First-principles data

With r2SCAN, we obtain for an O atom (bonded to 1 In, 1 Ga and 1 Zn; to 1 In, 1 Ga and 2 Zn without the defect; 2.81 Å from the defect) at interstitial H (charge -1; as H on metal; nearest metals Ga at 1.6 Å, In at 2.5 Å, In at 2.5 Å, Zn at 2.6 Å and Ga at 2.6 Å) in low-density non-crystalline InGaZnO4 (mass density 5.53 g/cm³) (remark: such values missed their lab check; a learned potential made the glass; usually not the lowest form at this charge) a ¹⁷O quadrupolar coupling constant C_Q of 4.81 MHz and a ηQ of 0.37.